According to rev-vdW-DF2, the splitting of surface-bound Al(CH2CHCH2)(N(CH3)2) into surface-bound Al(CH2CHCH2) and N(CH3)2 fragments on the Al-terminated (100) face of NiAl (remark: this method missed its lab check) has an ETS − EIS, with the adsorbed reactant as initial state of 0.82 eV.

According to LAK on r²SCAN geometries, an O atom (bonded to 2 In and 1 Ga; to 3 In and 1 Ga without the defect; 2.94 Å from the defect) at interstitial H (charge -1; as a hydroxyl; nearest metals Ga at 2.3 Å, Ga at 2.6 Å, In at 2.6 Å, Ga at 2.7 Å and In at 2.7 Å) in amorphous ternary oxide containing indium and gallium in a mole ratio of 1 to 1 (remark: such values missed their lab check; a learned potential made the glass; metals trap two of the electrons, and in HSE06 such forms are almost never as stable as charge +1; includes a lasting rearrangement of the glass) has a nuclear quadrupole coupling constant C_Q of ¹⁷O of 3.62 MHz.

According to r²SCAN+rVV10, the band of the Si-B stretch of BH2 bonded to two Si (mixed with the wag of BH2 bonded to two Si; the higher in wavenumber of 2 such; one mode per cell) at the reacting site after the step BH3(g) + H* → BH2* + H2(g) (at a surface Si atom) on hydrogen-covered 2×1 silicon (001) surface (cell covering 2.4 square nanometres) (remark: other bonds also changed, which the equation doesn't show; the product may have lower forms) has an average length of the stretching bonds of 1.925 Å, a Cartesian IFC between the bonded atoms in the bond direction of 13.1 eV/Å² and a contribution of the assigned motion to the band of 57 %.

According to DFT (PBEsol), the band of the Hf-Cl stretch of Cl bonded to Hf (2 modes per cell) at the reacting site after the step HfCl4 → HfCl3* + Cl* on bare Pt(111) (1.1 nm² cell) (remark: such values missed their lab check in r2SCAN+rVV10; the product may have lower forms) has an ω_harm (intensity-weighted mean) of 362 cm⁻¹.

According to RPBE//rev-vdW-DF2, the reaction HCHO* → HCO* + H* on Ru(0001) precovered with 1.3 dmbd per nm² (1.59 nm² cell, dmbd: 2,3-dimethylbutadiene) (remark: an adsorbed state may be short-lived) has a reverse activation barrier from the separately adsorbed products of 0.55 eV.

According to RPBE//rev-vdW-DF2, the elementary step MoOCl4* → MoCl4* + O* on Zn-covered Mo(110) with 14.3 preadsorbed Zn atoms per nm² (1.12 nm² of surface per periodic cell) (remark: only an estimate, as no saddle converged; it binds differently on the clean surface) has a coverage-induced shift of the transition-state energy from its clean-surface value, both relative to the gas phase of 4.51 eV.

According to r²SCAN+rVV10, perovskite CaTiO3:Na,Ta (4 Na_Ca + 4 Ta_Ti per 8 f.u.) (single stress-free SQS cell, P1) (remark: not checked against measurements) has an effective co-ordination number of sodium of 7.7, a largest Na displacement magnitude u_max from ideal positions of 0.25 Å, an avg. bond distance for Ti of 1.949 Å, a minimum bond length around Ti of 1.820 Å, an effective co-ordination number of titanium of 5.7 and a largest Ti displacement magnitude u_max from ideal positions of 0.15 Å.

According to HSE06 hybrid DFT, F on O's site next to Zr on Al's site in alpha-Al2O3 (R-3c) (charge +1, spin 1/2, about C1 symmetry, nucleus: Al with 5 O at 1.76 to 2.00 Å, 2.9 Å from the atom with the most spin) (remark: the isotropic part lacks core polarization) has an isotropic component of the aluminum-27 hyperfine interaction of 11.9 MHz and a b(²⁷Al) = (A∥ − A_iso)/2 of 3.88 MHz.

According to r2SCAN meta-GGA, the Cl_i defect in Dy2O3 (#206) (remark: this charge state isn't settled) has a Bader charge of the Cl atom in charge state +3 of 0.68 e.

At the r2SCAN meta-GGA level, oxygen vacancy near the a-HfO2/a-InGaZnO4 interface (5.6 Å into the amorphous HfO2 from interface 2, total charge +2, reaction: H in the O vacancy + H on a nearby anion → the vacancy + H2) (remark: one path at one site in one model; the H2 is bound to the site; the end is hardly a minimum; only one step of a longer route, starting from an intermediate; not checked against measurements) shows a reverse barrier of 0.02 eV and a reaction energy, ΔE of 0.13 eV.

At the rev-vdW-DF2//r²SCAN+rVV10 level, SiH2(NEt2)2 adsorbed on a free monolayer of WS2 (undissociated, 0.72 molecules/nm²) (remark: not checked against measurements) shows an E_slab+ads − E_slab − E_ads,free of -0.66 eV.

According to transition-state theory with Eckart tunneling on CCSD(T)//ωB97X-D3(BJ), MoO2(CH3O)Cl + CH3OH → MoO2(CH3O)2 + HCl (gas-phase protonolysis) (remark: the same calculation in ωB97M-V missed its lab check on rates; its basis overbinds saddles with such heavy atoms, so the barrier is probably too low) has a log10 rate constant (cm3 molecule-1 s-1, 100 °C, high-P limit) of -18.4, a log10 rate constant (cm3 molecule-1 s-1, 200 °C, high-P limit) of -17.6, a log10 rate constant (cm3 molecule-1 s-1, 300 °C, high-P limit) of -17.1 and a log10 rate constant (cm3 molecule-1 s-1, 400 °C, high-P limit) of -16.7.

At the PBE0-D3(BJ)/SMD//B3LYP-D4 level, the aqueous hydrolysis by water of the Sn-O bond in the tin silicate cluster model SnF3-OSi(OH)3 (hydrolytic cleavage in neat water with 3 additional explicit waters) (remark: this method missed its lab check; the change with temperature is unreliable; the metal has fewer neighbors than in many solids, so may react far more easily than its film; the metal may hold too few waters; ωB97M-V's barriers on metals are below measured ones; forms with a further bridge, which can be much lower, were left out) shows a lg(k/s⁻¹) per bond from Eyring theory in pure H2O at 80 °C of 2.1 and a lg(k/s⁻¹) per bond from Eyring theory in pure H2O at 160 °C of 4.2.

At the transition-state theory on RPBE with rev-vdW-DF2's prefactor level, a single platinum adatom on a bare RuO2(110) surface (remark: the same calculation in r2SCAN+rVV10 missed its lab check on barriers; the slab's magnetism may be an artefact) shows a jump rate per path along the easiest diffusion direction at 25 °C of 2.1 s⁻¹, a jump rate per path along the easiest diffusion direction at 100 °C of 660 s⁻¹, a jump rate per path along the easiest diffusion direction at 250 °C of 450000 s⁻¹ and a jump rate per path along the easiest diffusion direction at 400 °C of 1.7e+07 s⁻¹.

At the rev-vdW-DF2 level, the reaction Hf(NH2)(Cp)* → Hf(Cp)* + NH2* on Hf/N-terminated HfN(100) shows a d(Hf–N) at the transition state for the bond being cleaved of 3.29 Å, a ν‡ (magnitude of the imaginary frequency, fixed slab) of 166 cm⁻¹, a net atomic Bader charges summed over the adsorbate in the transition state of -0.48 e and a ZPE correction to the forward barrier of -0.02 eV.

At the r²SCAN with semicore states level, an O atom (bonded to 4 In at 2.08 to 2.61 Å) in amorphous ternary oxide containing indium and zinc in a mole ratio of 5 to 1 (defect-free quenched configuration #4) (remark: such values missed their lab check; a learned potential made the glass) shows a nuclear quadrupole coupling constant C_Q of ¹⁷O of 3.59 MHz.